DFT results

Calculations on the gas-phase ligand-exchange reaction TiHBr3 + BH3 → TiH2Br2 + BH2Br with collision-limit rate theory on r²SCAN-D4//ωB97X-D3(BJ) (remark: not checked against measurements; no saddle was found, and the real rate may be far lower; the pair may be trapped as a complex) yield a log10 rate constant (upper bound, cm3 molecule-1 s-1, 100 °C, high-P limit) of -24.6, a log10 rate constant (upper bound, cm3 molecule-1 s-1, 200 °C, high-P limit) of -21.0, a log10 rate constant (upper bound, cm3 molecule-1 s-1, 300 °C, high-P limit) of -18.7 and a log10 rate constant (upper bound, cm3 molecule-1 s-1, 400 °C, high-P limit) of -17.0.

With collision-limit rate theory on PBE0-D3(BJ)//ωB97X-D3(BJ), we obtain for the gas-phase ligand exchange ScCp2Cl + AlH3 → ScHCpCl + AlH2Cp (remark: not checked against measurements; no saddle was found, and the real rate may be far lower; the pair may be trapped as a complex) a log10 rate constant (upper bound, cm3 molecule-1 s-1, 100 °C, high-P limit) of -25.5, a log10 rate constant (upper bound, cm3 molecule-1 s-1, 200 °C, high-P limit) of -21.6, a log10 rate constant (upper bound, cm3 molecule-1 s-1, 300 °C, high-P limit) of -19.1 and a log10 rate constant (upper bound, cm3 molecule-1 s-1, 400 °C, high-P limit) of -17.3.

With collision-limit rate theory on PBE0-D3(BJ)//ωB97X-D3(BJ), we obtain for the gas-phase ligand-exchange reaction VOCl3 + AlI3 → VOCl2I + AlClI2 (remark: not checked against measurements; no saddle was found, and the real rate may be far lower) a log10 rate constant (upper bound, cm3 molecule-1 s-1, 100 °C, high-P limit) of -9.7, a log10 rate constant (upper bound, cm3 molecule-1 s-1, 200 °C, high-P limit) of -9.7, a log10 rate constant (upper bound, cm3 molecule-1 s-1, 300 °C, high-P limit) of -9.6 and a log10 rate constant (upper bound, cm3 molecule-1 s-1, 400 °C, high-P limit) of -9.6.

With collision-limit rate theory on PW6B95-D3(BJ)//ωB97X-D3(BJ), we obtain for ScBr3 + (CH3)2NNH2 → Sc(CH3N(CH3)NH)Br2 + HBr (protonolysis, gas phase) (remark: the same calculation in ωB97M-V missed its lab check on rates; no saddle was found, and the real rate may be far lower; the pair may be trapped as a complex) a log10 rate constant (upper bound, cm3 molecule-1 s-1, 100 °C, high-P limit) of -12.1, a log10 rate constant (upper bound, cm3 molecule-1 s-1, 200 °C, high-P limit) of -11.8, a log10 rate constant (upper bound, cm3 molecule-1 s-1, 300 °C, high-P limit) of -11.5 and a log10 rate constant (upper bound, cm3 molecule-1 s-1, 400 °C, high-P limit) of -11.3.

Calculations on the gas-phase reaction VCl4 + HCOOH → V(HCOO)Cl3 + HCl with collision-limit rate theory on PBE0-D3(BJ)//ωB97X-D3(BJ) (remark: the same calculation in ωB97M-V missed its lab check on rates; no saddle was found, and the real rate may be far lower; a second search found a slower path, over a saddle) yield a log10 rate constant (upper bound, cm3 molecule-1 s-1, 100 °C, high-P limit) of -13.6, a log10 rate constant (upper bound, cm3 molecule-1 s-1, 200 °C, high-P limit) of -12.8, a log10 rate constant (upper bound, cm3 molecule-1 s-1, 300 °C, high-P limit) of -12.3 and a log10 rate constant (upper bound, cm3 molecule-1 s-1, 400 °C, high-P limit) of -11.8.

With collision-limit rate theory on PW6B95-D3(BJ)//ωB97X-D3(BJ), we obtain for the gas-phase protolysis Rh(acac)(cod) + (CH3)3CNH2 → Rh((CH3)3CNH)(cod) + Hacac (Hacac: acetylacetone (enol), acac: acetylacetonate, cod: 1,5-cyclooctadiene) (remark: the same calculation in ωB97M-V missed its lab check on rates; no saddle was found, and the real rate may be far lower) a log10 rate constant (upper bound, cm3 molecule-1 s-1, 100 °C, high-P limit) of -30.0, a log10 rate constant (upper bound, cm3 molecule-1 s-1, 200 °C, high-P limit) of -25.5, a log10 rate constant (upper bound, cm3 molecule-1 s-1, 300 °C, high-P limit) of -22.6 and a log10 rate constant (upper bound, cm3 molecule-1 s-1, 400 °C, high-P limit) of -20.5.

Calculations on the gas-phase oxidative addition Ir(MeCp) + HBr → IrH(MeCp)Br with collision theory for hard spheres 5 Å across (remark: not checked against measurements; no saddle was found, and the real rate may be far lower; needs a change of spin, so may be far slower; may be far slower at low pressure) yield an upper-bound log10 k_inf (singlet pathway, T = 100 °C, k_inf in cm3 molecule-1 s-1) of -9.6, an upper-bound log10 k_inf (singlet pathway, T = 200 °C, k_inf in cm3 molecule-1 s-1) of -9.5, an upper-bound log10 k_inf (singlet pathway, T = 300 °C, k_inf in cm3 molecule-1 s-1) of -9.5 and an upper-bound log10 k_inf (singlet pathway, T = 400 °C, k_inf in cm3 molecule-1 s-1) of -9.4.

Calculations on the gas-phase ligand exchange Ti(N(CH3)2)2Cl2 + AlH3 → TiH(N(CH3)2)2Cl + AlH2Cl with collision-limit rate theory on PW6B95-D3(BJ)//ωB97X-D3(BJ) (remark: not checked against measurements; no saddle was found, and the real rate may be far lower; one step's saddle wasn't found in DFT; the pair may be trapped as a complex) yield a log10 rate constant (upper bound, cm3 molecule-1 s-1, 100 °C, high-P limit) of -12.9, a log10 rate constant (upper bound, cm3 molecule-1 s-1, 200 °C, high-P limit) of -11.9, a log10 rate constant (upper bound, cm3 molecule-1 s-1, 300 °C, high-P limit) of -11.3 and a log10 rate constant (upper bound, cm3 molecule-1 s-1, 400 °C, high-P limit) of -10.8.